DFT results

With DD-PBE0, we obtain for oxygen vacancy in amorphous Sn–Zn–O (Sn:Zn = 1:2) (remark: a learned potential made the glass; not checked against measurements; some of its traps are shallow in r2SCAN, and may ionise in a larger cell) a σ[ε(+2/0)], site-to-site of 0.45 eV, a standard deviation among sites of the charge-state transition level (+2/0), after any energetically downhill hop in either charge state of 0.44 eV and a standard deviation over sites of the +2/0 transition level, both charges at one site of 0.31 eV.
Calculations on an O vacancy in amorphous In-W-Zn oxide (In:W:Zn = 3:1:2) with DD-PBE0 (remark: a learned potential made the glass; not checked against measurements; single trapped electrons weren't searched, and may be lower in hybrids; some of its traps are shallow in r2SCAN, and may ionise in a larger cell; at some sites another trap is over 1 eV lower) yield a σ[ε(+2/0)], site-to-site of 0.37 eV and a standard deviation among sites of the charge-state transition level (+2/0), after any energetically downhill hop in either charge state of 0.27 eV.
With DD-PBE0, we obtain for oxygen vacancy in amorphous In–Ga–O (In:Ga = 2:1) (remark: a learned potential made the glass; not checked against measurements; some of its traps are shallow in r2SCAN, and may ionise in a larger cell; leaves out sites that trap nothing; at some sites another trap is over 1 eV lower) a σ[ε(+2/0)], site-to-site of 0.37 eV.
With DD-PBE0, we obtain for F on O's site in amorphous In-Ga-Zn oxide (In:Ga:Zn = 3:1:2) (remark: a learned potential made the glass; not checked against measurements; some sites trap no further electrons; some of its traps are shallow in r2SCAN, and may ionise in a larger cell) a σ[ε(+1/-1)], site-to-site of 0.40 eV.
Calculations on interstitial H in amorphous In-Sn oxide (In:Sn = 9:1) with DD-PBE0 (remark: a learned potential made the glass; not checked against measurements; some of its traps are shallow in r2SCAN, and may ionise in a larger cell) yield a σ[ε(+1/-1)], site-to-site of 0.28 eV and a standard deviation among sites of the charge-state transition level (+1/-1), after any energetically downhill hop in either charge state of 0.28 eV.
With r2SCAN meta-GGA, we obtain for H at an interstitial site in amorphous In-Si oxide (In:Si = 5:1 at. ratio) (remark: a learned potential made the glass; not checked against measurements; the RPA puts such levels lower in energy) a SD over sites of the (+1/-1) CTL (hydridic H only at q = -1) of 0.14 eV.
Calculations on oxygen vacancy in amorphous In–Sn–O (In:Sn = 5:1) with r2SCAN meta-GGA (remark: a learned potential made the glass; not checked against measurements; the RPA puts such levels lower in energy; some of its traps are shallow in r2SCAN, and may ionise in a larger cell; leaves out sites that trap nothing; at some sites another trap is over 1 eV lower) yield a σ[ε(+2/0)], site-to-site of 0.45 eV, a standard deviation among sites of the charge-state transition level (+2/0), after any energetically downhill hop in either charge state of 0.39 eV and a standard deviation over sites of the +2/0 transition level, both charges at one site of 0.52 eV.
Calculations on oxygen interstitial (O_i) in a-In-Ga-Zn-O with In:Ga:Zn = 10:1:1 with DD-PBE0 (remark: a learned potential made the glass; not checked against measurements, and a related check on crystals missed) yield a σ[ε(0/-2)], site-to-site of 0.19 eV and a standard deviation σ of the site-resolved (0/-2) charge-state transition levels referenced to the valence-band maximum of 0.18 eV.
With HSE06 (relaxed in HSE06), we obtain for substitutional F at the O site in a-InGaZnO with In:Ga:Zn = 5:1:3 (remark: a learned potential made the glass; not checked against measurements; some sites trap no further electrons; some of its traps are shallow in r2SCAN, and may ionise in a larger cell) a σ[ε(+1/-1)], site-to-site of 0.27 eV.
With r2SCAN meta-GGA, we obtain for hydrogen interstitial (H_i) in a-Ga-Sn-Zn-O with Ga:Sn:Zn = 1:2:4 (remark: a learned potential made the glass; not checked against measurements; the RPA puts such levels lower in energy) a σ[ε(+1/-1)], site-to-site of 0.22 eV, a standard deviation among sites of the charge-state transition level (+1/-1), after any energetically downhill hop in either charge state of 0.22 eV and a SD over sites of the (+1/-1) CTL (hydridic H only at q = -1) of 0.17 eV.
Calculations on an O vacancy holding one H in amorphous Al-Sn-Zn oxide (Al:Sn:Zn = 1:2:4) with HSE06 hybrid DFT (remark: a learned potential made the glass; not checked against measurements; the RPA puts such levels lower in energy; some of its traps are shallow in r2SCAN, and may ionise in a larger cell; at some sites another trap is over 1 eV lower) yield a σ[ε(+1/-1)], site-to-site of 0.33 eV and a standard deviation among sites of the charge-state transition level (+1/-1), after any energetically downhill hop in either charge state of 0.31 eV.
With HSE06 (relaxed in HSE06), we obtain for hydrogen interstitial (H_i) in a-In-Si-Zn-O with In:Si:Zn = 3:1:2 (remark: a learned potential made the glass; not checked against measurements; the RPA puts such levels lower in energy) a SD over sites of the (+1/-1) CTL (hydridic H only at q = -1) of 0.29 eV.